Nb(110) (clean surface), ordered monolayer of the thiol C18H38S (R-SH → RS* + ½ H2, R = octadecyl), molecular coverage 5.21 nm⁻², 2 per periodic cell by rev-vdW-DF2 (remark: this kind of calculation missed its lab check) → adlayer thickness from the outermost atom of the uncoated surface to that of the adsorbates, disregarding hydrogen 23.0 Å
bare RuAl(110), ordered monolayer of the thiol C11H22S (R-SH → RS* + ½ H2, R = undec-10-enyl), 3.19 molecules per nm², 2 per cell by rev-vdW-DF2 (remark: this kind of calculation missed its lab check; r2SCAN+rVV10's magnetism here may be an artefact) → adlayer thickness from the outermost atom of the uncoated surface to that of the adsorbates, disregarding hydrogen 10.4 Å
Ir(111) (clean surface), ordered monolayer of the carboxylic acid C5H10O2 (R-COOH → RCOO* + ½ H2, R = butyl), molecular coverage 5.24 nm⁻², 1 per periodic cell by rev-vdW-DF2 (remark: this kind of calculation missed its lab check) → adlayer thickness from the outermost atom of the uncoated surface to that of the adsorbates, disregarding hydrogen 7.4 Å
Co(0001) (clean surface), ordered monolayer of the alcohol C18H38O (R-OH → RO* + ½ H2, R = octadecyl), molecular coverage 4.76 nm⁻², 1 per periodic cell by rev-vdW-DF2 (remark: this kind of calculation missed its lab check) → adlayer thickness from the outermost atom of the uncoated surface to that of the adsorbates, disregarding hydrogen 20.2 Å
Ag(111) (clean surface), ordered monolayer of the phosphonic acid C7H9O3P (R-PO(OH)2 → RPO3H* + ½ H2, R = benzyl), molecular coverage 4.63 nm⁻², 2 per periodic cell by rev-vdW-DF2 (remark: this kind of calculation missed its lab check) → adlayer thickness from the outermost atom of the uncoated surface to that of the adsorbates, disregarding hydrogen 8.2 Å
clean rutile GeO<sub>2</sub> (110) surface, ordered monolayer of the alcohol C8H18O (R-OH → RO* + H*, R = octyl, H* on a surface anion), molecular coverage 2.8 nm⁻², 1 per periodic cell by rev-vdW-DF2 (remark: this kind of calculation missed its lab check; sensitive to the slab's thickness) → adlayer thickness from the outermost atom of the uncoated surface to that of the adsorbates, disregarding hydrogen 5.9 Å
Ta(110) (clean surface), ordered monolayer of the sulfonic acid C4H10O3S (R-SO3H → RSO3* + ½ H2, R = butyl), molecular coverage 4.35 nm⁻², 1 per periodic cell by rev-vdW-DF2 (remark: this kind of calculation missed its lab check) → adlayer thickness from the outermost atom of the uncoated surface to that of the adsorbates, disregarding hydrogen 7.2 Å
Rh(111) (clean surface), ordered monolayer of the amine C6H7N (R-NH2 → RNH2*, R = phenyl), molecular coverage 3.22 nm⁻², 1 per periodic cell by rev-vdW-DF2 (remark: this kind of calculation missed its lab check) → adlayer thickness from the outermost atom of the uncoated surface to that of the adsorbates, disregarding hydrogen 5.1 Å
uncovered (0001) surface of the hexagonal phase of La<sub>2</sub>O<sub>3</sub>, ordered monolayer of the thiol C4H10S (R-SH → RS* + H*, R = butyl, H* on a surface anion), molecular coverage 4.99 nm⁻², 2 per periodic cell by rev-vdW-DF2 (remark: this kind of calculation missed its lab check; includes a rearrangement of the surface) → adlayer thickness from the outermost atom of the uncoated surface to that of the adsorbates, disregarding hydrogen 6.6 Å
bare anatase TiO2(101), ordered monolayer of the thiol C6HF5S (R-SH → RS* + H*, R = pentafluorophenyl, H* on a surface anion), 2.07 molecules per nm², 2 per cell by rev-vdW-DF2 (remark: this kind of calculation missed its lab check) → adlayer thickness from the outermost atom of the uncoated surface to that of the adsorbates, disregarding hydrogen 4.6 Å
bare (10-10)-oriented AlN surface, ordered monolayer of the carboxylic acid C12H24O2 (R-COOH → RCOO* + H*, R = undecyl, H* on a surface anion), molecular coverage 3.24 nm⁻², 1 per periodic cell by rev-vdW-DF2 (remark: this kind of calculation missed its lab check) → adlayer thickness from the outermost atom of the uncoated surface to that of the adsorbates, disregarding hydrogen 11.1 Å
Cu(100) (clean surface), ordered monolayer of the phosphonic acid C6H6F9O3P (R-PO(OH)2 → RPO3H* + ½ H2, R = 1H,1H,2H,2H-perfluorohexyl), molecular coverage 2.25 nm⁻², 1 per periodic cell by rev-vdW-DF2 (remark: this kind of calculation missed its lab check) → adlayer thickness from the outermost atom of the uncoated surface to that of the adsorbates, disregarding hydrogen 8.3 Å
bare rutile SnO2(110), ordered monolayer of the thiol C12H23F3S (R-SH → RS* + H*, R = 12,12,12-trifluorododecyl, H* on a surface anion), 3.11 molecules per nm², 2 per cell by rev-vdW-DF2 (remark: this kind of calculation missed its lab check; sensitive to the slab's thickness) → adlayer thickness from the outermost atom of the uncoated surface to that of the adsorbates, disregarding hydrogen 10.4 Å
bare Pd(111), ordered monolayer of the phosphonic acid C4H11O3P (R-PO(OH)2 → RPO3H* + ½ H2, R = butyl), 4.36 molecules per nm², 2 per cell by rev-vdW-DF2 (remark: this kind of calculation missed its lab check; r2SCAN+rVV10's magnetism here may be an artefact) → adlayer thickness from the outermost atom of the uncoated surface to that of the adsorbates, disregarding hydrogen 7.1 Å